Calculated properties

Formula & Symmetry & Case & Functional & Remark & N(E) within ~0.4 eV of E$_{F}$ [states/eV per atom] \\
\hline
Nb2CSn MAX phase & P63/mmc & Sb substituting for Sn, 12.5% Sb & r2SCAN & - & 0.463 \\
In$_{5}$GaAs$_{2}$N$_{4}$ & Cm & - & LDA & - & 0.072 \\
NbSn3S6Se2 & P-3m1 & I substituting for Se, 1 in 6 & PBE+D3(BJ) & - & 0.295 \\
SrAl$_{2}$Si$_{2}$ & P-3m1 & gallium dopant on an aluminum site, substitution level 1/12 & r2SCAN & - & 0.110 \\
Si$_{2}$CGe & Pm & neutral missing carbon atom (site 2 of 3), 24 atoms per supercell & PBEsol & - & 0.199 \\
Sn$_{2}$Ge$_{3}$Si$_{7}$ & P3m1 & antimony dopant on a tin site (next to 4 Si), substitution level 1/6 & r2SCAN & - & 0.185 \\
Nb$_{2}$CN & Pmm2 & neutral missing niobium atom (next to 4 C and 2 N), 32 atoms per supercell & AM05 & - & 0.453 \\
NbMoSe$_{3}$Te & P3m1 & neutral antisite molybdenum on the selenium sublattice (site 2 of 3), (0001) biaxial strain ε = +0.8% (indexed on the ordered crystal's axes), 24 atoms per cell & r2SCAN+rVV10 & - & 0.259 \\
NaAlSi & P4/nmm & neutral antisite sodium on the aluminum sublattice, 24 atoms per supercell & BLYP & - & 0.247 \\
NbWSe$_{3}$S & Cm & - & LDA & doubtful & 0.482 \\
IrCuAl$_{2}$ & Cmme & neutral missing aluminum atom (12-fold site), 32 atoms per supercell & r2SCAN & - & 0.205 \\
Ga4Al2SbP2N3 & Pm & - & PBEsol & - & 0.158 \\